First-principles data

With LAK on r2SCAN geometries, we obtain for an In atom (neighbours O at 2.05, 2.13, 2.18, 2.19 and 2.19 Å; nearest metal In at 3.03 Å; 2.13 Å from the defect) at an O vacancy (charge +1; the missing O was bonded to 3 In; nearest metals In at 2.0 Å, In at 2.1 Å, In at 2.9 Å, In at 3.2 Å and In at 3.7 Å) in indium zinc oxide (amorphous, 2 In per 1 Zn) (remark: a learned potential made the glass; it may ionize in a larger cell; this form is never the stable one in HSE06) a net s spin on the atom (in its PAW sphere) of 0.011 electrons, a net p spin on the atom (in its PAW sphere) of 0.003 electrons and a net d spin on the atom (in its PAW sphere) of 0.002 electrons.
Calculations on a free-standing (111) nanofilm (thickness 1.18 nm) of scandium trialuminide (Pm-3m) (5 ML thick) with PBEsol on rescaled r2SCAN geometries (remark: not checked against measurements) yield an excess energy over the bulk crystal (0 K) of 0.252 eV/atom and an excess energy per nominal surface area (0 K) of 1.41 J/m².
With HSE06 on r2SCAN geometries, we obtain for an O atom (bonded to 4 Zn; 3.88 Å from the defect) at interstitial H (charge -1; as H on metal; nearest metals Zn at 1.6 Å, Zn at 1.9 Å, In at 2.9 Å, Zn at 3.0 Å and Zn at 3.0 Å) in indium zinc oxide (amorphous, 1 In per 3 Zn) (remark: such values missed their lab check; a learned potential made the glass; usually not the lowest form at this charge) a quadrupole coupling C_Q of ¹⁷O of 2.82 MHz.
With B3LYP-D4/C-PCM with no outer waters, we obtain for aqueous [Ba(NH3)(OH)(H2O)6]⁺ (distorted square antiprismatic, singlet) a O-H bond length of the most positive H of 0.970 Å, a zero-point energy of 488.1 kJ/mol and a coordination number of Ba of 8.
Calculations on interstitial nitrogen in quartz (silicon(IV) oxide) (P3221) (charge -2, spin 1/2, about C1 symmetry, nucleus: N with 2 Si at 1.73 to 1.76 Å, part of the defect and with the most spin) with r2SCAN on HSE06 geometries (remark: this charge is never the stable one) yield a quadrupole coupling eQVzz/h of ¹⁴N of 4.31 MHz and a net spin on the atom (in its Voronoi cell) of 0.705 electrons.
Calculations on Sr3Li2 (P42/mnm) (after r2SCAN structural relaxation) with HSE06 + Boltzmann transport with a constant relaxation time (remark: the same calculation in r2SCAN missed its lab check on Hall coefficients for a constant mean free path; the structure isn't fully relaxed; the mean Hall coefficient's sign depends on the scattering that is assumed) yield an ordinary weak-field Hall coefficient at 295 K (negative if electron-like) (field along a) of 4.66 ×10⁻¹⁰ m³/C, an ordinary weak-field Hall coefficient at 295 K (negative if electron-like) (field along c) of -9.49 ×10⁻¹⁰ m³/C and an ordinary weak-field Hall coefficient at 295 K (negative if electron-like) (averaged over directions) of -0.058 ×10⁻¹⁰ m³/C.
With LAK on r2SCAN geometries, we obtain for a Ga atom (bonded to 5 O; 3.02 Å from the defect) at an O vacancy holding one H (charge -1; as H on metal; the missing O was bonded to 3 In and 1 Ga; nearest metals In at 1.6 Å, In at 1.7 Å, In at 2.5 Å, In at 3.3 Å and In at 3.4 Å) in amorphous 4:1:1 indium-gallium-zinc oxide (remark: such values missed their lab check; a learned potential made the glass; it may ionize in a larger cell; metals trap two of the electrons, and in HSE06 such forms are almost never as stable as charge +1; the sign means little, as η is near 1) a quadrupole coupling C_Q of ⁷¹Ga of 5.9 MHz.
Calculations on the reaction SiFI(g) + e⁻ → SiF⁺(g) + I(g) + 2e⁻ with ωB97M-V//ωB97X-D3(BJ) (remark: not checked against measurements) yield a thermochemical threshold energy at 0 K of 10.24 eV.